First-principles data

We ran DFT (PBEsol) on LaNi2S4 in #88 (spins alternating (001) planes) and found that its density of states within about 0.4 eV of the Fermi energy is 0.887 states/eV per atom and its max. atomic spin moment m_s is 0.190 μB.
We ran WC on In6Ga2N in #225 (on the lattice of Sc6Ga2N) and found that its theoretical energy gap is 0.00 eV.
We ran HSE06+D3(BJ) on WMo2S6 in P-6m2 and found that its theoretical lowest direct band-gap energy E_dir is 1.944 eV.
When η-AuSn4 in #68 (-1% biaxial strain in the (001) plane) is calculated with r2SCAN meta-GGA, the density of states within about 0.2 eV of the Fermi energy is 0.399 states/eV per atom, the E_strained − E_unstrained is 1.856 meV atom⁻¹ and the mean in-plane stress σ_∥ (positive = tensile) is -1.155 GPa.